Computed values

Compound & Case & Theory & Remark & Result \\
\hline
initially clean Si(111)-(2×2) adatom–rest-atom surface after adsorption of 7.8 Br atoms per nm² & reaction 1/2 Br2(g) → Br(surface), 1.53 nm² slab cell & r²SCAN+rVV10 & this method missed its lab check on metals; a rebuilt layer, which a real surface needn't reach & average reaction energy from zero to this coverage -2.34 eV; average reaction energy from 5.2 per nm² to this coverage -2.26 eV \\
initially bare 4H-SiC(11-20) slab + 1.9 Cl nm⁻² & reaction Cl(g) → Cl(surface), 1.07 nm² slab cell & RPBE//r²SCAN+rVV10 & r2SCAN+rVV10 missed its lab check on metals & average reaction energy from zero to this coverage -3.13 eV \\
β-Si3N4(10-10) after adsorption of 3.0 hydrogen atoms per nm² on the clean surface & reaction 1/2 H2(g) → H(surface), 1.32 nm² slab cell & r²SCAN+rVV10 & not checked against measurements; a rebuilt layer, which a real surface needn't reach & average reaction energy from zero to this coverage -1.68 eV; average reaction energy from 1.5 per nm² to this coverage -1.73 eV \\
Ag(111) surface carrying 4.6 adsorbed bromine atoms per nm², with no termination before adsorption & reaction Br(g) → Br(surface), 0.86 nm² slab cell & rev-vdW-DF2//r²SCAN+rVV10 & r2SCAN+rVV10 missed its lab check & average reaction energy from zero to this coverage -2.87 eV \\
SnO2(110) (rutile, initially clean) + 2.3 HBr(ads) per nm² & reaction HBr(g) → HBr(surface, split or whole), 1.29 nm² slab cell & rev-vdW-DF2//r²SCAN+rVV10 & not checked against measurements; sensitive to the slab's thickness & average reaction energy from zero to this coverage -2.24 eV; average reaction energy from 1.6 per nm² to this coverage -2.16 eV \\
initially bare, fully dehydroxylated (siloxane-bridged) α-quartz SiO2(0001) after loss of 7.0 O/nm² and uptake of 2 Cl per O lost & reaction O(surface) + 2 HCl(g) → 2 Cl(surface) + H2O(g), 1.44 nm² slab cell & RPA@PBEsol//r²SCAN+rVV10 & not checked against measurements; a rebuilt layer, which a real surface needn't reach & average reaction energy from zero to this coverage 0.07 eV \\
Cl-covered diamond(100) at 19.8 Cl atoms/nm², starting from the clean (2×1) symmetric-dimer surface & reaction 1/2 Cl2(g) → Cl(surface), 1.01 nm² slab cell & rev-vdW-DF2//r²SCAN+rVV10 & r2SCAN+rVV10 missed its lab check on metals; a rebuilt layer, which a real surface needn't reach; r2SCAN+rVV10's magnetism here may be an artefact & average reaction energy from zero to this coverage -0.67 eV; average reaction energy from 15.8 per nm² to this coverage 0.29 eV \\
initially bare HfN(100), after adsorbing 29.4 F per nm² & reaction F(g) → F(surface), 0.81 nm² cell & r²SCAN+rVV10 & not checked against measurements; a rebuilt layer, which a real surface needn't reach; the slab may be too thin & average reaction energy from zero to this coverage -5.41 eV \\